crystal & space group & functional & calculated bandgap energy [eV] \\
\hline
SrGeIrO6 & P312 & HSE & 1.84 \\
Ni$_{2}$CoTiSb$_{4}$ & R$\bar{3}$m, no. 166 & r²SCAN+rVV10 & 0.00 \\